DFT results

With harmonic transition-state theory on rev-vdW-DF2, we obtain for the elementary step cyclo[CCH(O)CHCHCHCH2]* → cyclo[CCH(O)CHCHCHCH]* + H* on the Rh(211) surface (remark: this method missed its lab check on barriers) a lg(k_fwd/s⁻¹) at 200 °C of 7.1, a lg(k_fwd/s⁻¹) at 300 °C of 8.2, a lg(k_fwd/s⁻¹) at 400 °C of 9.0 and a lg(k_rev/s⁻¹) at 300 °C, site-normalised, unit coverages of 4.2.

Calculations on Al(CH3)3F* + RhF5* → Al(CH3)2F* + Rh(CH3)F5* on RhAl(110) (Al/Rh termination) with harmonic transition-state theory on optB88-vdW//rev-vdW-DF2 (remark: the same calculation in rev-vdW-DF2 missed its lab check on barriers; only an estimate, as no saddle converged; further bonds break past the saddle) yield a common logarithm of the rate constant of the forward reaction in s⁻¹ per site, at 200 °C and unit coverages of -3.4, a common logarithm of the rate constant of the forward reaction in s⁻¹ per site, at 300 °C and unit coverages of -0.6, a common logarithm of the rate constant of the forward reaction in s⁻¹ per site, at 400 °C and unit coverages of 1.4 and a lg(k_rev/s⁻¹) at 300 °C, site-normalised, unit coverages of 7.0.

Calculations on the reaction Mo((CH3)3CN)2(N(CH3)2)2* → Mo(CH3C(CH2)(CH3)N)((CH3)3CN)(N(CH3)2)2* + H* on Si-terminated tetragonal MoSi2(112) with harmonic transition-state theory on RPBE//rev-vdW-DF2 yield a lg(k_fwd/s⁻¹) at 200 °C of -5.0, a lg(k_fwd/s⁻¹) at 300 °C of -1.9, a lg(k_fwd/s⁻¹) at 400 °C of 0.2, a lg(k_rev/s⁻¹) at 300 °C, site-normalised, unit coverages of -7.2 and a common logarithm of the reaction probability per molecule striking the surface from the gas at 300 °C of -25.4.

With harmonic transition-state theory on rev-vdW-DF2, we obtain for *TiCl4 + *AlI2 → *AlClI2 + *TiCl3 on Al-terminated Al3Ti(110) (remark: this method missed its lab check on barriers; the saddle has no imaginary mode on a rigid slab; the program warned about an electronic state) a common logarithm of the rate constant of the forward reaction in s⁻¹ per site, at 200 °C and unit coverages of 8.1, a common logarithm of the rate constant of the forward reaction in s⁻¹ per site, at 300 °C and unit coverages of 9.0, a common logarithm of the rate constant of the forward reaction in s⁻¹ per site, at 400 °C and unit coverages of 9.6 and a lg(k_rev/s⁻¹) at 300 °C, site-normalised, unit coverages of 10.8.

With harmonic transition-state theory on rev-vdW-DF2, we obtain for the reaction Ru(cymene)* → Ru* + cymene* on Ru(10-11) (cymene: p-cymene) (remark: this method missed its lab check on barriers; the path may rise further; only an estimate, as no saddle converged) a lg(k_fwd/s⁻¹) at 200 °C of 1.8, a lg(k_fwd/s⁻¹) at 300 °C of 3.8, a lg(k_fwd/s⁻¹) at 400 °C of 5.2 and a lg(k_rev/s⁻¹) at 300 °C, site-normalised, unit coverages of 0.9.

Calculations on the reaction CH3* → CH2* + H* on Si-terminated PtSi(011) (axes b < a < c) with harmonic transition-state theory on optB88-vdW//rev-vdW-DF2 (remark: the same calculation in rev-vdW-DF2 missed its lab check on barriers) yield a lg(k_fwd/s⁻¹) at 200 °C of -7.2, a lg(k_fwd/s⁻¹) at 300 °C of -3.8, a lg(k_fwd/s⁻¹) at 400 °C of -1.4 and a lg(k_rev/s⁻¹) at 300 °C, site-normalised, unit coverages of 4.0.

Calculations on loss of one I atom from adsorbed SiF3I to the surface, forming SiF3* and I*, on Si-terminated Mo3Si(110) with harmonic transition-state theory on optB88-vdW//rev-vdW-DF2 (remark: the same calculation in rev-vdW-DF2 missed its lab check on barriers) yield a lg(k_fwd/s⁻¹) at 200 °C of 10.5, a lg(k_fwd/s⁻¹) at 300 °C of 10.8, a lg(k_fwd/s⁻¹) at 400 °C of 11.0, a lg(k_rev/s⁻¹) at 300 °C, site-normalised, unit coverages of 0.9 and a common logarithm of the reaction probability per molecule striking the surface from the gas at 300 °C of -1.0.

Calculations on the dissociation of adsorbed CH3CH(CH3)OH into adsorbed CH3CH(CH2)OH and H on Ir(111) with harmonic transition-state theory on RPBE//rev-vdW-DF2 yield a lg(k_fwd/s⁻¹) at 200 °C of 3.5, a lg(k_fwd/s⁻¹) at 300 °C of 5.0, a lg(k_fwd/s⁻¹) at 400 °C of 6.0, a lg(k_rev/s⁻¹) at 300 °C, site-normalised, unit coverages of 5.8 and a common logarithm of the reaction probability per molecule striking the surface from the gas at 300 °C of -12.5.

With harmonic transition-state theory on rev-vdW-DF2, we obtain for Hf(NH2)Cl2(a) → Hf(NH2)Cl(a) + Cl(a) on HfN(100)-Hf/N (remark: this method missed its lab check on barriers) a lg(k_fwd/s⁻¹) at 200 °C of 9.2, a lg(k_fwd/s⁻¹) at 300 °C of 9.8 and a lg(k_fwd/s⁻¹) at 400 °C of 10.2.

Calculations on the reaction TiCpCl* → Ti(Cp)* + Cl* on Si-terminated TiSi(210) (axes b < c < a) with harmonic transition-state theory on RPBE//rev-vdW-DF2 yield a lg(k_fwd/s⁻¹) at 200 °C of 5.5, a lg(k_fwd/s⁻¹) at 300 °C of 7.0, a lg(k_fwd/s⁻¹) at 400 °C of 8.1 and a lg(k_rev/s⁻¹) at 300 °C, site-normalised, unit coverages of 13.1.

Calculations on the reaction SiIOC(CH3)(CHC(CH3)(O))* → acac* + SiI* on Si-terminated NiSi2(111) (acac: acetylacetonate) with harmonic transition-state theory on RPBE//rev-vdW-DF2 yield a lg(k_fwd/s⁻¹) at 200 °C of 4.0, a lg(k_fwd/s⁻¹) at 300 °C of 5.8, a lg(k_fwd/s⁻¹) at 400 °C of 7.0 and a lg(k_rev/s⁻¹) at 300 °C, site-normalised, unit coverages of 6.1.

Calculations on the reaction Ta(CH3)2Cl* → Ta(CH3)Cl* + CH3* on Si-terminated TaSi2(10-12) with harmonic transition-state theory on optB88-vdW//rev-vdW-DF2 (remark: the same calculation in rev-vdW-DF2 missed its lab check on barriers; the surface itself rearranges) yield a lg(k_fwd/s⁻¹) at 200 °C of 6.8, a lg(k_fwd/s⁻¹) at 300 °C of 7.9 and a lg(k_fwd/s⁻¹) at 400 °C of 8.6.